- V₃Mn₂C₂ (I4/mmm, #139): r2SCAN meta-GGA maximum on-site magnetic moment 2.61 μB, saturation magnetic polarisation Js 0.59 T, spin polarization ratio at the Fermi energy (absolute value) 26 %
- Mn₄AlSnGe (P4/nmm, #129): r2SCAN meta-GGA (remark: the magnetic order is undecided) maximum on-site magnetic moment 3.92 μB, saturation magnetic polarisation Js 0.00 T, spin polarization ratio at the Fermi energy (absolute value) 0.00 %, energy of the lowest non-ferromagnetic order relative to the ferromagnetic state -70 meV per magnetic atom
- Fe₂AuAs (Cm, #8): r2SCAN+rVV10 (remark: the magnetic order is undecided) maximum on-site magnetic moment 3.08 μB, saturation magnetic polarisation Js 0.87 T, spin polarization ratio at the Fermi energy (absolute value) 30 %, energy of the lowest non-ferromagnetic order relative to the ferromagnetic state 0.0 meV per magnetic atom
- ZrNb₂CrFe₄ (R3m, #160): r2SCAN meta-GGA maximum on-site magnetic moment 2.45 μB, saturation magnetic polarisation Js 0.00 T, spin polarization ratio at the Fermi energy (absolute value) 0.00 %, energy of the lowest non-ferromagnetic order relative to the ferromagnetic state -63.4 meV per magnetic atom
- MgVSe2 (R-3m): r2SCAN meta-GGA maximum on-site magnetic moment 2.53 μB, saturation magnetic polarisation Js 0.00 T, energy of the lowest non-ferromagnetic order relative to the ferromagnetic state -54 meV per magnetic atom
- Nb₂VO₅ (Cmcm, #63): r2SCAN+U maximum on-site magnetic moment 1.78 μB, saturation magnetic polarisation Js 0.65 T, spin polarization ratio at the Fermi energy (absolute value) 100 %, energy of the lowest non-ferromagnetic order relative to the ferromagnetic state 10 meV per magnetic atom
- Ni₉N (P-31m, #162): r2SCAN meta-GGA maximum on-site magnetic moment 0.83 μB, saturation magnetic polarisation Js 0.00 T, spin polarization ratio at the Fermi energy (absolute value) 0.00 %, energy of the lowest non-ferromagnetic order relative to the ferromagnetic state -10 meV per magnetic atom
- Ru2P2Se (P21): r2SCAN+rVV10 (remark: the magnetic order is undecided) maximum on-site magnetic moment 0.19 μB, saturation magnetic polarisation Js 0.00 T, spin polarization ratio at the Fermi energy (absolute value) 0.00 %, energy of the lowest non-ferromagnetic order relative to the ferromagnetic state -1 meV per magnetic atom